DFT results

At the DFT-HSE06 level, Hg2SnS in P21/m shows a theoretical Eg of 0.0 eV. According to DFT-HSE06, HgMo6S8 in R-3 has a theoretical Eg of 0.0 eV. At the DFT-r2SCAN level, Mn4NiPt5 in Pmmm shows a theoretical Eg of 0.0 eV. At the DFT-r2SCAN level, tetragonal RhMo2Ti2 in I4/mmm shows a theoretical Eg of 0.0 eV. According to DFT-HSE06, triclinic C20H14O4 in P-1 has a theoretical Eg of 3.1 eV. According to DFT-HSE06, SrPd2AsH in Cmcm has a theoretical Eg of 0.0 eV. At the DFT-r2SCAN level, cubic FeNi2Ge in F-43m shows a theoretical Eg of 0.0 eV. According to DFT-r2SCAN, Pd6Ga2B in Fm-3m has a theoretical Eg of 0.0 eV. According to DFT-HSE06, Tl3Mn2VSe6 in C2/m has a theoretical Eg of 0.0 eV. At the DFT-HSE06 level, La7PdCl12 in P-1 shows a theoretical Eg of 0.5 eV. At the DFT-HSE06 level, orthorhombic AcLa2Sb3 in Immm shows a theoretical Eg of 0.0 eV. According to DFT-HSE06, Ca2Au7In in P-4m2 has a theoretical Eg of 0.0 eV. According to DFT-HSE06, CsBeUS4 in P21/m has a theoretical Eg of 1.1 eV. At the DFT-HSE06 level, tetragonal GaGeMoO6 in P42nm shows a theoretical Eg of 2.4 eV. According to DFT-HSE06, monoclinic Ca2GeSe4 in P21 has a theoretical Eg of 2.4 eV. At the DFT-r2SCAN level, orthorhombic Al2Ca3Ge2 in Immm shows a theoretical Eg of 0.0 eV. According to r2SCAN+rVV10, monoclinic Zr2CeK3Se6 in C2/m has a theoretical Eg of 0.0 eV. At the DFT-r2SCAN level, monoclinic IrMg3Y in P21/m shows a theoretical Eg of 0.0 eV. According to DFT-HSE06, Rh2SnS3 in P-3m1 has a theoretical Eg of 0.0 eV. According to DFT-HSE06, monoclinic Li3FrS2 in C2/m has a theoretical Eg of 3.8 eV. According to DFT-HSE06, SrSc4O6 in Cmcm has a theoretical Eg of 0.0 eV. According to DFT-HSE06, orthorhombic NiPuC2 in Amm2 has a theoretical Eg of 0.0 eV. According to DFT-HSE06, AgCu3In4Te8 in P1 has a theoretical Eg of 1.0 eV. According to DFT-HSE06, rhombohedral Pu3ScLi4Se8 in R-3m has a theoretical Eg of 1.9 eV. According to DFT-r2SCAN, monoclinic Ga2Ag6Mg in C2/m has a theoretical Eg of 0.0 eV. According to DFT-HSE06, fluorite-type RaF2 has a theoretical Eg of 7.9 eV. At the DFT-HSE06 level, Cs3Pm2TmTe6 in C2/m (remark: 4f levels left out) shows a theoretical Eg of 1.9 eV. At the DFT-HSE06 level, monoclinic MoVO2 in Pc shows a theoretical Eg of 0.0 eV. According to DFT-HSE06, orthorhombic ZnCaBaSe3 in Cmcm has a theoretical Eg of 2.7 eV. According to r2SCAN+U+rVV10, monoclinic VPbNa2Cl8 in P2/m has a theoretical Eg of 0.2 eV. According to DFT-HSE06, BiCdInCl6 in P-31c has a theoretical Eg of 3.5 eV. At the DFT-HSE06 level, monoclinic BiBa6As2P in P21/c shows a theoretical Eg of 1.2 eV.